{"compound": "orthorhombic ordered Cd₀.₂Hg₀.₄Zn₀.₄Te", "space_group": "Imm2", "system": "(010)-oriented surface, t_film = 8.9 Å", "method": "DFT-r2SCAN", "ionization potential (IP) [eV]": 5.2}
{"compound": "HfSnO4", "space_group": "Cmmm", "system": "(100) surface, 6.8 Å film", "method": "DFT-PBEsol", "electron affinity (EA) [eV]": 6.0}
{"compound": "hexagonal MgGa₃", "space_group": "P6₃/mmc", "system": "Pb_Mg defect, 1 out of 6", "method": "DFT-r2SCAN", "remark": "doubtful", "mean dopant–neighbour distance over the 12 closest atoms [Å]": 3.203, "volume change per atom [%]": 5.399}
{"compound": "HfZrCN", "space_group": "R3m", "system": "(11-20) surface, 4.9 Å film", "method": "DFT-PBE", "average nearest-neighbor distance [Å]": 2.202, "slab thickness d between the centres of the outermost atoms [Å]": 3.311, "min. internuclear distance [Å]": 2.125}